Simulation summary

compound  space group  system  functional  remark  result  measured
AlFeBi2O6  R-3  biaxially strained by -1% in the (0001) plane  PBE  doubtful  mean electron mass 2.87 m_e  -
ordered Sn0.125Si0.375Ge0.5  Amm2  biaxially strained by +2.4% in the (010) plane  MACE-MPA-0 (machine-learned potential)  -  volume 24.1 Å³/atom  -
WHfO5  Pmn2_1  biaxially strained by +1% in the (010) plane  LDA  doubtful  energy relative to the unstrained cell 3.413 meV/atom  -
PbSr2GeO6  Fm-3m  -  LDA  -  energy of formation -2.32 eV/atom  -
ordered Ca0.5Sr0.5TiO3  Fm-3m  -  r2SCAN  -  energy of formation -3.46 eV/atom  -
AlGa2SbAs2  I-4m2  -  PBE  -  volume 25.7 Å³/atom  -
AlBNP  P-6m2  biaxially strained by +1.5% in the (0001) plane  RPBE+D3(BJ)  -  calculated smallest direct gap 0.797 eV  -
Ti4CN3  Pmmm  biaxially strained by +4.5% in the (001) plane  LDA  -  density of states within about 0.2 eV of the Fermi level 0.392 states/eV per atom  -
ordered In0.5Al0.5Sb  R3m  biaxially strained by -0.75% in the (0001) plane  HSE06@PBE  -  calculated smallest direct gap 1.094 eV  -
C49 ZrSi2  -  -  r2SCAN+SOC  -  density of states within about 0.2 eV of the Fermi level 0.234 states/eV per atom  -
Tl6VNbO8  Amm2  -0.8% biaxial strain in the (001) plane  PBE  -  longest distance from Tl to its first shell of neighbours 2.903 Å; strain normal to the (001) plane 0.923 %  -
HfSe2  P2_1/c  biaxially strained by +2% in the (100) plane  r2SCAN  doubtful  static permittivity 23.2  unstrained HfSe2 (P-3m1): static permittivity 38.2 (in the basal plane, infrared reflectivity)